r²SCAN gives CdHg3Zn3Te7 (space group R3m) (under biaxial strain of +1.2% in the (0001) plane) a unit cell dimension a of 4.556 Å, a lattice constant c of 76.99 Å, a volumetric mass density of 6.492 g/cc, a mean nearest-neighbor separation of 2.736 Å, a shortest Cd–neighbor distance in the first coordination shell of 2.818 Å and a longest Cd bond length in the first coordination shell of 2.824 Å. PET-OMAD-S+D3(BJ) (machine-learned potential) predicts that C2H8IN (space group C2/m) (remark: without LO-TO splitting) has a maximum zone-center phonon frequency (no LO-TO splitting) of 3037 cm⁻¹. DFT-LDA predicts that Cd4S2SeTe (space group P3m1) (-2% strain applied along the [0001] axis) has a volume of 27.2 Å^3/atom. HSE predicts that Y2Pd2O5 (space group P42/m) (cell parameters taken from Y2Co2O5) has a calculated direct gap E_g,dir of 3.503 eV. GGA-PBEsol gives Ta5V2 (space group R-3m) a N(E) within ~0.2 eV of E_F of 1.428 states/eV per atom. r²SCAN predicts that NbMn3Te4 (space group P-43m) has a calculated band-gap energy of 0.00 eV. r²SCAN predicts that Ta4AlW5 (space group P4/mmm) has a volumetric mass density of 16.78 g/cc, a mean nearest-neighbor separation of 2.768 Å, a unit cell dimension a of 3.277 Å, a lattice constant c of 15.39 Å and an avg. NN distance at the Al site (8 neighbors) of 2.686 Å. r²SCAN predicts that CaSiBr6 (space group R-3) has a m_e* of 2.25 m_e.